Simulation summary

NaTh3 (No. 221) / r2SCAN+SOC / enthalpy of mixing ΔH_mix with respect to pure Fm-3m thorium and Fm-3m sodium: 419.4 meV per atom